[LDA] lead telluride PbTe₃ (P4/nmm, no. 129), Bi_Pb defect, 1 out of 8: electronic density of states near the Fermi level (within about 0.4 eV) = 0.448 states/eV per atom
[PBEsol+DMFT] molybdenum zinc indium fluoride MoZnInF₆ (P312, no. 149), Znᵢ⁰ defect, calculated in a cell of 27 atoms: largest long-lived d-shell local moment in the paramagnetic state = 2.874 μ_B, largest equal-time local magnetic moment of any d shell = 2.968 μ_B